First-principles data

the tetragonal Pt3RhRu4(110) surface (space group P4mm) (d_slab = 5.7 Å) was studied in PBEsol, where its work function equals 5.2 eV. A (001) surface slab of NaSbS2 (sodium antimony disulfide) (about 11 Å thick, with thallium in place of the outermost sodium) was studied in HSE06, where its theoretical band gap equals 0.7 eV. the trigonal Ag3Au2La4(11-20) surface (space group P-3m1) (d_slab = 10.2 Å) was studied in r2SCAN, where its mean distance to the nearest neighbour equals 3.037 Å, its distance between the film's outermost nuclei equals 8.271 Å and its shortest distance between two atoms equals 2.887 Å. Within r2SCAN, the monoclinic AgPdS4(010) surface (space group P2/c) (d_slab = 7.7 Å) is found to have a work function of 5.3 eV.